Simulation summary

According to transition-state theory on rev-vdW-DF2//r²SCAN+rVV10, the reaction N-H* + Mo(NMe2)4 → N-Mo(NMe2)3* + HNMe2 (Mo(NMe2)4 = tetrakis(dimethylamido)molybdenum) at a full inhibitor layer of acetylacetone (enol) (bound by Hacac + NH2* → C5H7O2* + NH3; 3.4 per nm²) on amorphous Si3N4 with 4.3 NH2 and 4.3 NH per nm² (1.16 nm² cell, gas at 10 Pa) (remark: not checked against measurements; from a constrained structure, not a true saddle; its edge-sharing tetrahedra may be unusually reactive; its electronic state is in doubt; one patch of a glass that a learned potential made; the final products' energy is unknown; the slab has a lower form; with estimated vibrations) has a log10 of the net rate per site in s⁻¹, ignoring competing reactions (150 °C) of -80.8, a log10 of the net rate per site in s⁻¹, ignoring competing reactions (250 °C) of -65.9 and a log10 of the net rate per site in s⁻¹, ignoring competing reactions (350 °C) of -55.7.
According to transition-state theory on rev-vdW-DF2//r²SCAN+rVV10, the reaction HfCp(NMe2)3 → C11H22HfN3* + H* (by C-H scission; HfCp(NMe2)3 = (cyclopentadienyl)tris(dimethylamido)hafnium) at a full inhibitor layer of isopropanol (bound by iPrOH → C3H7O* + ½ H2; 4.0 per nm²) on clean (110) surface of tungsten (1.48 nm² cell, gas at 10 Pa) (remark: not checked against measurements; assumes that the H is carried off; the top may be a constrained point on the way into the layer; with estimated vibrations) has a log10 of the net rate per site in s⁻¹, ignoring competing reactions (150 °C) of -22.3, a log10 of the net rate per site in s⁻¹, ignoring competing reactions (250 °C) of -19.4 and a log10 of the net rate per site in s⁻¹, ignoring competing reactions (350 °C) of -17.4.
At the transition-state theory on ωB97M-V//r²SCAN+rVV10 level, the reaction [C2H5O]* + Hf(NMe2)4 → NMe2* + [C2H5O]Hf(NMe2)3 (Hf(NMe2)4 = tetrakis(dimethylamido)hafnium) at a full inhibitor layer of ethanol (bound by EtOH + OH* → C2H5O* + H2O; 5.4 per nm²) on a-Al₂O₃ (7.2 OH/nm²) (1.11 nm² cell, gas at 10 Pa) (remark: not checked against measurements; from a constrained structure, not a true saddle; in the adsorbed product the ligand only bridges to the surface; one patch of a glass that a learned potential made; the products lie above the transition state; the separated products may be too high; the slab has a lower form; with estimated vibrations) shows a log10 of the net rate per site in s⁻¹, ignoring competing reactions (150 °C) of -9.5, a log10 of the net rate per site in s⁻¹, ignoring competing reactions (250 °C) of -7.3 and a log10 of the net rate per site in s⁻¹, ignoring competing reactions (350 °C) of -6.7.
According to transition-state theory on optB88-vdW//r²SCAN+rVV10, the reaction [C4H12NSi]* + Mo(NtBu)2(NMe2)2 → NMe2* + [C4H12NSi]Mo(NtBu)2(NMe2)* (Mo(NtBu)2(NMe2)2 = bis(tert-butylimido)bis(dimethylamido)molybdenum) at a full inhibitor layer of bis(dimethylamino)dimethylsilane (bound by SiMe2(NMe2)2 → SiC4H12N* + C2H6N*; 1.1 per nm²) on bare TiN(100) (1.78 nm² cell, gas at 10 Pa) (remark: not checked against measurements; its electronic state is in doubt; other bonds change too; the product can fall back, so it assumes a further step that takes 1 s; with estimated vibrations) has a log10 of the net rate per site in s⁻¹, ignoring competing reactions (150 °C) of -28.6, a log10 of the net rate per site in s⁻¹, ignoring competing reactions (250 °C) of -26.0 and a log10 of the net rate per site in s⁻¹, ignoring competing reactions (350 °C) of -24.8.
At the transition-state theory on HSE06-D3(BJ)//r²SCAN+rVV10 level, the reaction Si-H* + GeH4 → Si-GeH3* + H2 on (110) face of silicon in which every outermost atom carries one hydrogen atom (1.25 nm² cell, gas at 10 Pa) (remark: r2SCAN+rVV10 missed its lab check on sticking probabilities; an upper limit) shows a log10 of the net rate per site in s⁻¹, ignoring competing reactions (150 °C) of -23.8, a log10 of the net rate per site in s⁻¹, ignoring competing reactions (250 °C) of -18.8, a log10 of the net rate per site in s⁻¹, ignoring competing reactions (350 °C) of -15.4 and a log10 of the net rate per site in s⁻¹, ignoring competing reactions (450 °C) of -12.9.
According to transition-state theory on r²SCAN+rVV10, the reaction HfCl4 → HfCl3* + Cl* at a full inhibitor layer of diethyl sulfide (bound by Et2S → C2H5S* + C2H5*; 2.5 per nm²), less one molecule per cell, on bare Ru(0001) (1.57 nm² cell, gas at 10 Pa) (remark: not checked against measurements; an unconfirmed saddle; the product can fall back, so it assumes a further step that takes 1 s; with estimated vibrations) has a log10 of the net rate per site in s⁻¹, ignoring competing reactions (150 °C) of 1.1, a log10 of the net rate per site in s⁻¹, ignoring competing reactions (250 °C) of 1.0 and a log10 of the net rate per site in s⁻¹, ignoring competing reactions (350 °C) of 0.9.
According to transition-state theory on HSE06-D3(BJ)//r²SCAN+rVV10, the reaction O-H* + MoCl5 → O-MoCl4* + HCl on methylated amorphous SiO2 (a model of SiOCH), with 2.8 Si-CH3 and 1.4 OH per nm² (1.45 nm² cell, gas at 10 Pa) (remark: r2SCAN+rVV10 missed its lab check on sticking probabilities; one patch of a glass that a learned potential made; the slab may have a lower form) has a log10 of the net rate per site in s⁻¹, ignoring competing reactions (150 °C) of 2.2, a log10 of the net rate per site in s⁻¹, ignoring competing reactions (250 °C) of 1.5, a log10 of the net rate per site in s⁻¹, ignoring competing reactions (350 °C) of 1.1 and a log10 of the net rate per site in s⁻¹, ignoring competing reactions (450 °C) of 0.8.
According to transition-state theory on HSE06-D3(BJ)//r²SCAN+rVV10, the reaction C4H10O3P* + H2O → BuPO3H2 + OH* at a full inhibitor layer of butylphosphonic acid (bound by BuPO3H2 + OH* → PC4H10O3* + H2O; 3.3 per nm²) on a-HfO₂ (6.7 OH/nm²) (1.19 nm² cell, gas at 10 Pa) (remark: r2SCAN+rVV10 missed its lab check on layers' densities and losses; includes a rearrangement of the surface; one patch of a glass that a learned potential made; the loss may only thin the layer; the saddle may be that of another motion) has a log10 of the net rate per site in s⁻¹, ignoring competing reactions (150 °C) of -18.3, a log10 of the net rate per site in s⁻¹, ignoring competing reactions (250 °C) of -13.0, a log10 of the net rate per site in s⁻¹, ignoring competing reactions (350 °C) of -9.4 and a log10 of the net rate per site in s⁻¹, ignoring competing reactions (450 °C) of -6.8.